Simulation summary

Q: What does HSE06 ΔSCF on r2SCAN+rVV10 geometries give for a surface C atom (bonded to 2 H and Si, and to Ru of the adsorbate; 0.1 Å above the adsorbate-free surface's top heavy atom) beside reacted RuO4 (split into HORu (with H from the slab, on C) and 3 × O (on Si)) on Si(111) surface with each topmost Si atom capped by one CH$_{3}$ (surface coverage 0.87 nm⁻²) (remark: its lab check passed, but had no case like this; other products may be lower)?
A: The C 1s core ionization energy (relative to the vacuum level of the surface with no adsorbate, calibrated using one experimental peak) is 287.08 eV.

Q: What does HSE06-D3(BJ)//r2SCAN+rVV10 give for the reaction C2H5* + H* → C2H6(g) (recombinative desorption) at two bonded surface atoms (In-C2H5 and P-H) on otherwise clean InP(111)A with the 2×2 reconstruction (lateral cell area of 1.80 nm²) (remark: r2SCAN+rVV10 missed its lab check on barriers; a higher saddle may lie on the way)?
A: The activation energy barrier (E$_{a}$) is 1.71 eV and the barrier for the back reaction of the adsorbed products is 2.22 eV.

Q: What does ωB97M-V/SMD//B3LYP-D4 give for water-induced Ge–Si bond scission in aqueous Ge(SiH$_{3}$)(OH)$_{2}$-SiH$_{3}$ (a molecular model of SiGe) (in pure water, 6 extra waters treated explicitly, associative pathway other than the most favorable one found) (remark: this method missed its lab check; the vibrations don't confirm a saddle; ωB97M-V's barriers for Ge and SiGe are far above those from measured etch rates)?
A: The overall free-energy barrier ΔG‡ (25 °C, largest climb from the reactants or any earlier minimum) is 151.9 kJ mol⁻¹.

Q: What does r2SCAN with HSE06 band edges give for Ce on Ga's site in CuAu-ordered GaAlAs2 in P-4m2 (an ordered alloy) (remark: less sure for a partly filled d or f shell; not checked against measurements)?
A: The (1+/0) charge transition level above the VBM is 0.14 eV and the donor ionization energy (1+/0) is 1.70 eV.

Task: estimate the rev-vdW-DF2 result for the reaction NH3* → NH2* + H* on Ru(10-15) precovered with 1.2 chd per nm² (1.69 nm² cell, chd: 1,3-cyclohexadiene) (remark: this method missed its lab check on clean surfaces' barriers; any barrier to entering the layer is left out).
Answer: transition-state energy relative to the gas-phase reactant -0.17 eV

Task: estimate the binary-encounter-Bethe (BEB) theory on G0W0 levels//ωB97X-D3(BJ) result for gaseous In(SH)2 (name: bis(sulfanyl)indium) (remark: this method missed its lab check).
Answer: maximum total electron ionization cross section σ$_{max}$ 13.3 Å²

Task: estimate the PBEsol on HSE06 geometries result for C on O's site next to C on O's site in HfZrO4 in Pc (polar orthorhombic phase, Hf and Zr in alternate (001) planes, charge +1, spin 1/2, on the O site with 2 Hf and 2 Zr at a mean 2.19 Å and the O site with 2 Hf and 2 Zr at a mean 2.19 Å, about C1 symmetry, nucleus: O with 2 Hf at 2.05 to 2.12 Å and 1 Zr at 2.06 Å, 2.71 Å from the atom with the most spin) (remark: this charge is never the stable one).
Answer: a$_{iso}$(¹⁷O) -6.99 MHz, anisotropic ¹⁷O hyperfine coupling constant b (A∥ = a + 2b) -4.14 MHz, ¹⁷O quadrupole coupling constant 1.13 MHz and atomic spin population (Voronoi partitioning) 0.031 electrons

Q: What does DD-PBE0 on HSE06 geometries give for a beryllium substitutional on gallium (Be$_{\mathrm{Ga}}$) in beta-Ga$_{2}$O$_{3}$ in C2/m, #12 (charge 0, spin 1/2, on the Ga site with 4 O at a mean 1.84 Å, about Cs symmetry, nucleus: Ga with 6 O at 1.94 to 2.09 Å, 4.19 Å from the atom with the most spin, mean of 2 alike)?
A: The C$_{Q}$(⁶⁹Ga) is 9.50 MHz and the atomic spin population (Voronoi partitioning) is 0.000 electrons.

Q: What does LAK on r2SCAN geometries give for a Zn atom (bonded to 4 O; 3.43 Å from the defect) at interstitial H (charge -1; as a hydroxyl; nearest metals Ga at 2.4 Å, Zn at 2.5 Å, Ga at 2.7 Å, Zn at 2.8 Å and Ga at 2.9 Å) in a-GaZnO (Ga:Zn = 2:1) (remark: such values missed their lab check; a learned potential made the glass; metals trap two of the electrons; includes a lasting rearrangement of the glass)?
A: The ⁶⁷Zn quadrupole coupling constant (C_Q) is -18.2 MHz.

Task: estimate the rev-vdW-DF2 result for Al diffusion along the coherent interface of Cu(111) with two sheets of h-BN (matched at 1:1 surface cells, rotated by 0°, BN strained by 0.7% and 0.7%) (remark: the same calculation in r2SCAN missed its lab check; an idealized interface).
Answer: solute segregation energy from the preferred site in bulk copper (negative for binding) -0.07 eV

Q: What does r2SCAN-D4//ωB97X-D3(BJ) give for the MoI$_{4}$···H$_{2}$O precursor complex on the gas-phase oxidative-addition pathway to MoH(OH)I$_{4}$ (multiplicity = 3) (remark: not checked against measurements)?
A: The enthalpy minus the summed enthalpies of the isolated reactants, all at 298 K is -41.7 kJ mol⁻¹.

Q: What does r²SCAN give for an In atom (bonded to 6 O; 3.18 Å from the defect) at an O vacancy holding one H (charge -1; as H on metal; the missing O was bonded to 2 Ga; nearest metals Ga at 1.4 Å, Ga at 1.7 Å, Ga at 2.6 Å, In at 2.9 Å and In at 3.5 Å) in a-InGaO (In:Ga = 1:2) (remark: such values missed their lab check, which had only other elements; a learned potential made the glass; metals trap two of the electrons, and in HSE06 such forms are almost never as stable as charge +1)?
A: The ¹¹⁵In NQCC (C_Q) is 115 MHz and the EFG tensor asymmetry is 0.68.

Task: estimate the r2SCAN+rVV10 result for P21/c HfO$_{2}$ with 6.25% of the cations replaced by La, charge-balanced by O vacancies at 1.56% site concentration (in-plane lattice fixed to the polar phase's (001) plane at +3% biaxial strain, most stable orientation of this phase, one Hf$_{30}$La$_{2}$O$_{63}$ special quasirandom structure) (remark: not checked against measurements).
Answer: ΔE relative to the polar Pca2_1 film -74.4 meV per formula unit

Q: What does optB88-vdW//rev-vdW-DF2 give for the reaction HCOOH* → CHOH* + O* on Rh(211) precovered with 1.7 (Cp) per nm² (1.78 nm² cell) (remark: the same calculation in rev-vdW-DF2 missed its lab check on clean surfaces' barriers; the barrier may be too high, as the path starts above the reactants' lowest state; the search may have missed a lower arrangement of the layer)?
A: The activation energy from the adsorbed reactant is 1.16 eV and the reverse activation energy relative to the separately adsorbed products is 1.40 eV.

Q: What does B3LYP-D4/C-PCM give for the intermediate in the aqueous oxidation of the Si-Si bond of SiH(OSiH3)(SiH3)-SiH3 (a cluster model of silicon's native oxide) by H2O2 with F⁻ (3 further explicit waters, etchant at 1 mol/L, its parts already together, multistep oxidation; at this point: adduct)?
A: The length of the Si–Si bond to the leaving group is 2.356 angstrom.

Q: What does r²SCAN give for the Ru-decorated Σ3(112)/[1$\bar{1}$0] STGB in fcc-Ir (substitutional (Ir replaced), solute loading 2.76 atoms per nm²) (remark: the solute's site lies off the boundary plane)?
A: The min. Ru-Ir interatomic distance, d$_{min}$ is 2.64 angstrom, the Bader partial charge on the Ru solute is 0.37 e and the expansion normal to the boundary relative to the clean boundary is -0.02 angstrom.